Calculated properties

AlGa7Se5Te3 in P3m1, no. 156, at 2 GPa | HSE06+D3 | relative volume change: -6.969 %
CuGa4Ru3 in R-3m, no. 166, at 12 GPa | r2SCAN | relative volume change: -5.176 %